Task: estimate the r2SCAN+rVV10 result for Tl2MgCdBr6 (#148).
Answer: hole mass (in the ab plane) 1.5 m_e and hole mass (along c) 2.2 m_e

Task: estimate the r2SCAN+rVV10 result for C12H8O4N2 (#2).
Answer: energy above hull 211 meV/atom, cohesive energy 5.40 eV/atom and density 1.72 g/cm³

Task: estimate the r2SCAN+rVV10 result for 1T-VSeS.
Answer: unscreened plasma energy of free electrons 1.38 eV, least unscreened plasma energy over polarisations 0.35 eV, lowest plasmon 7.30 eV, sunlight absorbed by an opaque piece 56 %, daylight through a 10 nm film 37 % and width of hyperbolic range 0.00 eV

Q: What does r²SCAN give for Ta2IrAu (#123)?
A: The interband ε2 (0.5 eV) is 55, the interband ε2 (0.75 eV) is 37, the interband ε2 (1 eV) is 32, the interband ε2 (1.25 eV) is 26, the interband ε2 (1.5 eV) is 22 and the interband ε2 (2 eV) is 19.

Task: estimate the r²SCAN result for Au4In2SnSb (#69).
Answer: colour CIELAB (L*) 93, colour CIELAB (a*) -1, colour CIELAB (b*) -1 and colour CIELAB (C*) 2

Q: What does r2SCAN+rVV10 give for Ba3Ce2ThAs6 (#12)?
A: The electrons per atom (filled shells, Th 5f) is 0.5, the band centre from the valence band top (filled shells, Th 5f) is -0.68 eV, the electrons per atom (filled shells, As 4s) is 1.6, the band centre from the valence band top (filled shells, As 4s) is -9.13 eV, the electrons per atom (filled shells, As 4p) is 4.1 and the band centre from the valence band top (filled shells, As 4p) is -1.15 eV.

Q: What does r²SCAN give for SrCaPd (#62)?
A: The field gradient Vzz (Sr) is -2.22 ×10²¹ V/m², the field gradient's asymmetry (Sr) is 0.26, the quadrupole coupling size (Sr) is 16.3 MHz, the highest NQR line (Sr) is 2.71 MHz, the field gradient Vzz (Ca) is 0.35 ×10²¹ V/m² and the field gradient's asymmetry (Ca) is 0.47.

Task: estimate the r²SCAN result for Ag7Zn2Ga2 (#44).
Answer: electrons per atom (filled shells, Ga 4p) 2.9 and band centre from the Fermi level (filled shells, Ga 4p) -3.32 eV

Q: What does r2SCAN shifted to the HSE06 gap give for Na2CrTi2S6 (#12)?
A: The refractive index at long wavelengths is 2.82, the electronic permittivity is 7.93, the refractive index at 589 nm is 2.66, the birefringence at long wavelengths is 0.715, the birefringence at 589 nm is 0.773 and the onset of direct absorption at 1 per μm is 1.43 eV.

Q: What does r2SCAN+rVV10 give for C12H10N2O7S2Zn2 (#2)?
A: The energy above hull is 222 meV/atom, the cohesive energy is 4.93 eV/atom and the density is 2.31 g/cm³.

Q: What does r²SCAN give for Mn2AlC (P63/mmc)?
A: The interband ε2 (0.5 eV) is 36, the interband ε2 (0.75 eV) is 27, the interband ε2 (1 eV) is 26, the interband ε2 (1.25 eV) is 34, the interband ε2 (1.5 eV) is 22 and the interband ε2 (2 eV) is 24.

Q: What does r²SCAN give for Y2CoIn (#123)?
A: The elastic constant (C11) is 116 GPa, the elastic constant (C12) is 33.2 GPa, the elastic constant (C13) is 52.2 GPa, the elastic constant (C33) is 105 GPa, the elastic constant (C44) is 52.7 GPa and the elastic constant (C66) is 47.6 GPa.

Q: What does r²SCAN give for PbV2O6 (#62)?
A: The field gradient Vzz (Pb) is -8.31 ×10²¹ V/m² and the field gradient's asymmetry (Pb) is 0.87.

Task: estimate the r²SCAN result for La3In5O12 (#230).
Answer: gap slope with pressure 25.8 meV/GPa, calculated gap slope with log volume -3.40 eV, calculated least direct gap slope with log volume -3.40 eV and hydrostatic bulk modulus 132 GPa

Task: estimate the r2SCAN+rVV10 result for Cs3YTh2Se6 (C2/m).
Answer: mean Bader charge (Cs) 0.73 e, mean Bader charge (Y) 1.86 e, mean Bader charge (Th) 2.07 e and mean Bader charge (Se) -1.37 e

Task: estimate the r²SCAN result for CoPt7 (#225).
Answer: calculated band gap with spin-orbit coupling 0.00 eV

Task: estimate the r²SCAN result for Sr3InAlSn2 (#44).
Answer: reflectance (450 nm) 49 %, reflectance (550 nm) 47 %, reflectance (633 nm) 43 % and reflectance (650 nm) 43 %

Task: estimate the r2SCAN+U result for TlIn2PuCl6 (#14).
Answer: magnetisation 0.18 T

Q: What does r²SCAN give for the Mössbauer hyperfine parameters of 193Ir in HfZrRhIr (#216)?
A: The isomer shift against Ir metal (Ir) is 1.99 mm/s and the quadrupole splitting (Ir) is 0.00 mm/s.

Q: What does r²SCAN give for CaPt2Zn5 (#71)?
A: The bulk modulus is 75 GPa.

Task: estimate the r2SCAN+rVV10 result for C7H6ClNO5 (#4).
Answer: formation energy -0.59 eV/atom

Task: estimate the r²SCAN result for Nb3VGa2C2 (#156).
Answer: field gradient Vzz (V) 0.28 ×10²¹ V/m², field gradient's asymmetry (V) 0.19, quadrupole coupling size (V) 0.358 MHz and highest NQR line (V) 0.076 MHz

Task: estimate the r²SCAN result for MgHf2Ru5B2 (P4/mbm).
Answer: states at the Fermi level 0.79 per eV per atom

Q: What does r²SCAN give for lintisite (Na3LiTi2Si4O14·2H2O)?
A: The electrons per atom (filled shells, Ti 3d) is 1.9, the band centre from the valence band top (filled shells, Ti 3d) is -2.82 eV, the electrons per atom (filled shells, H 1s) is 0.4, the band centre from the valence band top (filled shells, H 1s) is -6.09 eV, the electrons per atom (filled shells, Si 3p) is 0.9 and the band centre from the valence band top (filled shells, Si 3p) is -4.15 eV.